According to r2SCAN with spin–orbit coupling + Boltzmann transport with a constant mean free path, ReTaSi (Ima2) (r2SCAN-relaxed structure, c < a < b) (remark: not checked against measurements) has an orbital MR (B ⊥ I, Bλ = 100 T nm, three-axis average) of 1.7 %, an orbital MR (B ⊥ I, Bλ = 1000 T nm, three-axis average) of 57 %, an orbital Δρ/ρ (B ∥ I, three-axis average, Bℓ = 100 T nm) of 0.47 % and an orbital Δρ/ρ (B ∥ I, three-axis average, Bℓ = 1000 T nm) of 10 %.
According to r2SCAN + Boltzmann transport with a constant mean free path, Rh3La (P6_3/mmc) (DFT-r2SCAN optimised crystal structure) (remark: not checked against measurements) has an orbital MR (B ⊥ I, Bλ = 100 T nm, three-axis average) of 5.0 %, an orbital MR (B ⊥ I, Bλ = 1000 T nm, three-axis average) of 81 %, an orbital Δρ/ρ (B ∥ I, three-axis average, Bℓ = 100 T nm) of 2.0 % and an orbital Δρ/ρ (B ∥ I, three-axis average, Bℓ = 1000 T nm) of 20 %.
According to PBEsol + Boltzmann transport with a constant mean free path, C14 Al2Hf (P6_3/mmc) (DFT-r2SCAN optimised crystal structure) (remark: not checked against measurements) has an orbital MR (B ⊥ I, Bλ = 100 T nm, three-axis average) of 7.1 %, an orbital MR (B ⊥ I, Bλ = 1000 T nm, three-axis average) of 160 %, an orbital Δρ/ρ (B ∥ I, three-axis average, Bℓ = 100 T nm) of 3.5 % and an orbital Δρ/ρ (B ∥ I, three-axis average, Bℓ = 1000 T nm) of 36 %.
According to r2SCAN + Boltzmann transport with a constant mean free path, iridium ditelluride (P-3m1) (DFT-r2SCAN optimised crystal structure) (remark: not checked against measurements; without dispersion, so weakly bound layers or chains may lie too far apart) has an orbital MR (B ⊥ I, Bλ = 100 T nm, three-axis average) of 0.71 %, an orbital MR (B ⊥ I, Bλ = 1000 T nm, three-axis average) of 24 %, an orbital Δρ/ρ (B ∥ I, three-axis average, Bℓ = 100 T nm) of 0.61 % and an orbital Δρ/ρ (B ∥ I, three-axis average, Bℓ = 1000 T nm) of 27 %.
At the r2SCAN + Boltzmann transport with a constant mean free path level, RhZr2 (I4/mcm) (DFT-r2SCAN optimised crystal structure) (remark: not checked against measurements; the lattice has imaginary phonons at 295 K in one or more functionals) shows an orbital MR (B ⊥ I, Bλ = 100 T nm, three-axis average) of 2.1 %, an orbital MR (B ⊥ I, Bλ = 1000 T nm, three-axis average) of 57 %, an orbital Δρ/ρ (B ∥ I, three-axis average, Bℓ = 100 T nm) of 1.1 % and an orbital Δρ/ρ (B ∥ I, three-axis average, Bℓ = 1000 T nm) of 22 %.
According to PBEsol + Boltzmann transport with a constant mean free path, Heusler Ni2NbGa (Fm-3m) (r2SCAN structure) (remark: not checked against measurements; the lattice has imaginary phonons at 295 K in one or more functionals) has an orbital MR (B ⊥ I, Bλ = 100 T nm, three-axis average) of 0.61 %, an orbital MR (B ⊥ I, Bλ = 1000 T nm, three-axis average) of 35 %, an orbital Δρ/ρ (B ∥ I, three-axis average, Bℓ = 100 T nm) of 0.23 % and an orbital Δρ/ρ (B ∥ I, three-axis average, Bℓ = 1000 T nm) of 4.7 %.
At the HSE06 + Boltzmann transport with a constant mean free path level, hexagonal Mg2Ni (P6222) (r2SCAN structure) (remark: not checked against measurements) shows an orbital MR (B ⊥ I, Bλ = 100 T nm, three-axis average) of 6.7 %, an orbital MR (B ⊥ I, Bλ = 1000 T nm, three-axis average) of 130 %, an orbital Δρ/ρ (B ∥ I, three-axis average, Bℓ = 100 T nm) of 3.9 % and an orbital Δρ/ρ (B ∥ I, three-axis average, Bℓ = 1000 T nm) of 55 %.
According to LAK + Boltzmann transport with a constant mean free path, filled beta-Mn-type Pd2Mo3N (DFT-r2SCAN optimised crystal structure) (remark: not checked against measurements) has an orbital MR (B ⊥ I, Bλ = 100 T nm, three-axis average) of 3.8 %, an orbital MR (B ⊥ I, Bλ = 1000 T nm, three-axis average) of 95 %, an orbital Δρ/ρ (B ∥ I, three-axis average, Bℓ = 100 T nm) of 2.2 % and an orbital Δρ/ρ (B ∥ I, three-axis average, Bℓ = 1000 T nm) of 28 %.
At the LAK + Boltzmann transport with a constant mean free path level, Pt3Y5 (P6_3/mcm) (DFT-r2SCAN optimised crystal structure) (remark: not checked against measurements) shows an orbital MR (B ⊥ I, Bλ = 100 T nm, three-axis average) of 2.8 %, an orbital MR (B ⊥ I, Bλ = 1000 T nm, three-axis average) of 62 %, an orbital Δρ/ρ (B ∥ I, three-axis average, Bℓ = 100 T nm) of 1.3 % and an orbital Δρ/ρ (B ∥ I, three-axis average, Bℓ = 1000 T nm) of 25 %.
According to PBEsol + Boltzmann transport with a constant mean free path, TiAl2 (Cmmm) (r2SCAN-relaxed structure, a < c < b) (remark: not checked against measurements) has an orbital MR (B ⊥ I, Bλ = 100 T nm, three-axis average) of 2.6 %, an orbital MR (B ⊥ I, Bλ = 1000 T nm, three-axis average) of 54 %, an orbital Δρ/ρ (B ∥ I, three-axis average, Bℓ = 100 T nm) of 1.1 % and an orbital Δρ/ρ (B ∥ I, three-axis average, Bℓ = 1000 T nm) of 17 %.
According to HSE06 + Boltzmann transport with a constant mean free path, LaCuSn (P63/mmc) (r2SCAN structure) (remark: not checked against measurements) has an orbital MR (B ⊥ I, Bλ = 100 T nm, three-axis average) of 2.8 %, an orbital MR (B ⊥ I, Bλ = 1000 T nm, three-axis average) of 92 %, an orbital Δρ/ρ (B ∥ I, three-axis average, Bℓ = 100 T nm) of 0.45 % and an orbital Δρ/ρ (B ∥ I, three-axis average, Bℓ = 1000 T nm) of 9.1 %.
At the HSE06 + Boltzmann transport with a constant mean free path level, Pt5TlSi (P4/mmm) (r2SCAN structure) (remark: not checked against measurements) shows an orbital MR (B ⊥ I, Bλ = 100 T nm, three-axis average) of 1.4 %, an orbital MR (B ⊥ I, Bλ = 1000 T nm, three-axis average) of 37 %, an orbital Δρ/ρ (B ∥ I, three-axis average, Bℓ = 100 T nm) of 0.43 % and an orbital Δρ/ρ (B ∥ I, three-axis average, Bℓ = 1000 T nm) of 11 %.